When Sr$_{2}$TiF$_{7}$ (space group P2$_{1}$/c) is calculated with HSE06, the calculated least direct gap is 3.27 eV.